With r²SCAN, we obtain for a C adatom dangling bond above a second-layer C, backed by three Si, near the nitrided SiO2/4H-SiC interface on the polar faces (0.5 Å into the amorphous SiO2 from interface 1, the Si face, (0001), of 4H-SiC against nitrided SiO2, total charge 0, reaction: C-H → bare C + H in a nearby bond) (remark: one path at one site in one model; the same calculation in HSE06 missed its lab check) an energy of reaction (final minus initial state) of 4.80 eV.